Calculated properties

Within r2SCAN ΔSCF on HSE06 geometries, an added Ge atom (bonded to 3 N at 2.02 to 2.06 Å; 0.6 Å into the GaN from the interface at the Ga face (0001) of GaN) at a Ga dangling bond (backed by three N) with Ge in place of the Ga (charge 0; 0.6 Å into the GaN from the interface at the Ga face (0001) of GaN) in a stack of Al2SiO5 film on the GaN(0001) substrate (remark: atoms' shifts narrowly missed their lab check; one small model of the interface) is found to have a Ge 2p core-electron binding energy shift (ΔCEBE) from gas-phase GeH4 (vacuum-level reference) to the solid (GaN VBM reference) of -8.56 eV.

Within r2SCAN ΔSCF on HSE06 geometries, an added Ge atom (bonded to 3 N at 1.99 to 2.08 Å; 0.4 Å into the GaN from the interface at the Ga face (0001) of GaN) at a Ga dangling bond (backed by three N) with Ge in place of the Ga (charge 0; 0.4 Å into the GaN from the interface at the Ga face (0001) of GaN) in a stack of GaN capped with SiO2 on its polar surfaces (remark: atoms' shifts narrowly missed their lab check; one small model of the interface) is found to have a Ge 2p core-electron binding energy shift (ΔCEBE) from gas-phase GeH4 (vacuum-level reference) to the solid (GaN VBM reference) of -8.83 eV.